{"compound": "CdIr2Nd", "space_group": "Pmma", "method": "MACE-MPA-0 (machine-learned potential)", "lowest zone-center optical phonon frequency (negative if imaginary) [1/cm]": 37.17}
{"compound": "AlCu2Pt2", "space_group": "R-3m", "method": "DFT (PBEsol)", "lowest zone-center optical phonon frequency (negative if imaginary) [1/cm]": 50.44}
{"compound": "Ga2IrBa", "space_group": "Cmmm", "method": "SevenNet-0 (machine-learned potential)", "lowest zone-center optical phonon frequency (negative if imaginary) [1/cm]": 23.10}
{"compound": "ordered Hg0.2Zn0.8S", "space_group": "I-4", "method": "Stillinger-Weber (force field)", "lowest zone-center optical phonon frequency (negative if imaginary) [1/cm]": 90.90}
{"compound": "C32H34N2O2S2", "space_group": "P-1", "system": "at a pressure of 4.5 GPa", "method": "r2SCAN+D3(BJ)", "lowest zone-center optical phonon frequency (negative if imaginary) [1/cm]": 57.94}
{"compound": "hexagonal U2N3", "method": "DFT (PBEsol)", "lowest zone-center optical phonon frequency (negative if imaginary) [1/cm]": 107.0}
{"compound": "Fe5Ge", "space_group": "P-3m1", "method": "PET-OMat-S (machine-learned potential)", "lowest zone-center optical phonon frequency (negative if imaginary) [1/cm]": 146.1}
{"compound": "ZnIr2Fe", "space_group": "P4/mmm", "method": "MACE-MPA-0 (machine-learned potential)", "remark": "not the ground state", "lowest zone-center optical phonon frequency (negative if imaginary) [1/cm]": 77.61}